First-principles data

Within DFT (PBEsol), a neutral cadmium monovacancy in CsYCdSe<sub>3</sub> [Cmcm] (36-atom simulation cell) (remark: doubtful: the moment doesn't fit the electron count, so bands are partly filled on this k-mesh) is found to have a total spin magnetic moment of the cell of 1.696 μB and a maximum site-projected spin moment of 0.243 μB.

Within PBE+D3(BJ), a substitutional indium impurity at the molybdenum site (next to 2 Se and 4 Te) in MoSeTe [Pmma] (1 out of 8) (remark: doubtful) is found to have a total spin magnetic moment of the cell of 0.330 μB and a maximum site-projected spin moment of 0.081 μB.

A neutral Mg vacancy in α-MgH2 [P42/mnm] (48-atom cell) was studied in r2SCAN meta-GGA, where its total spin magnetic moment of the cell equals 2 μB and its maximum site-projected spin moment equals 0.184 μB.

Within MS2, a substitutional thallium impurity at the mercury site in Cd<sub>2</sub>HgTe<sub>3</sub> [P3m1] (1 out of 4) (remark: doubtful: the moment doesn't fit the electron count, so bands are partly filled on this k-mesh) is found to have a total spin magnetic moment of the cell of 0.556 μB and a maximum site-projected spin moment of 0.099 μB.

Within DFT-LDA, a substitutional nitrogen impurity at the sulfur site in 2H-tin disulfide (+1.6% biaxial strain in the (0001) plane, 1/18 doping) is found to have a total spin magnetic moment of the cell of 0.919 μB and a maximum site-projected spin moment of 0.450 μB.

Substitutional H on the O site in rubidium fluorosulfite (RbSO₂F) [P2₁/m, No. 11] (doped with 25% hydrogen) was studied in optB88-vdW (remark: doubtful), where its total spin magnetic moment of the cell equals 0.200 μB and its maximum site-projected spin moment equals 0.079 μB.

Within DFT-LDA, a neutral zinc-on-scandium antisite defect in ScZnInO<sub>4</sub> [R3m] (28-atom simulation cell) is found to have a total spin magnetic moment of the cell of 0.916 μB and a maximum site-projected spin moment of 0.240 μB.

Within DFT (PBEsol), a neutral N vacancy in willemite-II Si3N4 [I-43d] (28-atom cell) is found to have a total spin magnetic moment of the cell of 1 μB and a maximum site-projected spin moment of 0.098 μB.

Within r2SCAN meta-GGA, a neutral sodium monovacancy in sodium bifluoride (NaHF<sub>2</sub>) [I4/mcm] (32-atom simulation cell) is found to have a total spin magnetic moment of the cell of 1 μB and a maximum site-projected spin moment of 0.092 μB.

Within r2SCAN meta-GGA, a substitutional tin impurity at the gallium site in calcite-type gallium borate (1 out of 8) is found to have a total spin magnetic moment of the cell of 1 μB.

A substitutional cadmium impurity at the bismuth site in demicheleite-(Br) (bismuth sulfobromide) (1 out of 8) was studied in r2SCAN+D3(BJ), where its total spin magnetic moment of the cell equals 0.999 μB and its maximum site-projected spin moment equals 0.379 μB.

Within DFT (PBEsol), a substitutional tellurium impurity at the bromine site in LiCrPBr [P3m1] (1 out of 9) is found to have a total spin magnetic moment of the cell of 26 μB and a maximum site-projected spin moment of 2.913 μB.